Computed values

When LiLa2O3H in Immm is calculated with DFT (r2SCAN), the calculated band gap is 2.38 eV. We ran PBEsol+DMFT on MoOs₃ in Pmmn, No. 59 (ε_biax = -0.75% in the (100) plane) and found that its calculated band gap is 0.00 eV.